First-principles data

| crystal | functional | remark | result |
|---|---|---|---|
| a-Al2O3 with a PtTa overlayer | r2SCAN with HSE06 band edges | a learned potential made the glass; doubtful | hole barrier 4.065 eV |
| InAs0.625Sb0.375/InAs0.8125Sb0.1875 grown on InAs(001) | HSE06+SOC | a layer has next to no gap | electron barrier from the first layer into the second -0.107 eV; hole barrier from the first layer into the second 0.197 eV; computed first layer's gap 0.022 eV; computed second layer's gap 0.112 eV |